hcp Re bicrystal boundary of symmetric tilt type, GB plane (30-32), tilt axis [1-210] by r2SCAN → min. Re-Re interatomic distance, d_min 2.45 Å